Simulation summary

| Compound | Symmetry | Theory | Result |
|---|---|---|---|
| SrCaPb₂Cl₈ | P2/m, #10 | r2SCAN shifted to the HSE06 gap + SOC | photon energy hν at the 1 per micron onset of direct absorption 4.29 eV; calculated absorption onset relative to the band gap 0.41 eV; photon energy hν at the 10 per micron onset of direct absorption 4.48 eV; absorption coefficient at 589 nm from direct transitions 0.00 per μm; theoretical maximum power conversion efficiency of a 0.5 μm thick solar cell from direct absorption 0.0 % |
| Ca₂Cu₃O₄Br₂ | I4/mmm, #139 | HSE06 hybrid DFT | largest magnitude of the magnetisation integrated over one Cu-centred atomic sphere 0.72 μ_B |
| Sr₃La₂Co₄FeO₁₅ | P1, #1 | r2SCAN+U | plasma energy ħω_p 1.32 eV; RMS Fermi velocity 3.23 ×10⁵ m/s; ρ_0 × λ 99.3 ×10⁻¹⁶ Ω m²; lowest free-carrier plasma energy 1.13 eV; largest principal plasma frequency 1.49 eV; figure of merit ρλ along the optimal transport axis 76.8 ×10⁻¹⁶ Ω m² |
| Cs5RbZnFeO5 | Cm | r2SCAN+U | ΔE_f -1.42 eV/atom |